Ta3Mo3C4 [No. 99], neutral molybdenum vacancy (site 1 of 3), 40 atoms per supercell | r²SCAN+SOC | density of states N(E) averaged over approximately EF ± 0.4 eV 0.478 states/eV per atom
ScPt, (110)-oriented film, thickness ≈ 14 Å, Ir substituted for the outermost Pt | hybrid DFT (HSE06) | WF 3.9 eV
Hf2Ir2Co2InGa [No. 115] | PBEsol+DMFT | maximum long-time d-shell magnetic moment in the paramagnetic phase 0.744 Bohr magnetons | largest instantaneous d-shell magnetic moment 1.530 Bohr magnetons
TaMo3Se7Cl [Cm], far pair | HSE06+D3(BJ) (remark: doubtful: it includes the strain energy of another functional's geometry) | energy of the pair relative to the two isolated defects -1.155 eV
HfTi5N6 [P4/mmm], neutral Ti-on-Hf antisite, 48-atom cell | r²SCAN+SOC | density of states N(E) averaged over approximately EF ± 0.4 eV 0.417 states/eV per atom
PbGeSi7C [No. 6] | PET-MAD-S 1.6 (machine-learned potential) | S-wave velocity of the polycrystalline material 3.526 km/s | ΘD (elastic) 428.7 K
LaRhAl11 [P-1], neutral Rh interstitial, 26-atom cell | DFT (r2SCAN) | largest displacement magnitude among host-lattice atoms 1.012 Å
InGa5AlAs7 [No. 160], neutral gallium vacancy (site 1 of 5), 42-atom simulation cell, with respect to the elemental phases | DFT (r2SCAN) (remark: doubtful) | formation enthalpy 3.8 eV